Simulation summary

* CsCdI2Br in Pmmm, -1.2% uniaxial strain along [010]: GGA-PBEsol a-axis length 4.346 Å, unit cell dimension b 5.395 Å, c lattice constant 7.991 Å, ρ_calc 5.131 g/cm³, mean nearest-neighbour distance 3.071 Å, minimum first-shell distance around Cs 3.967 Å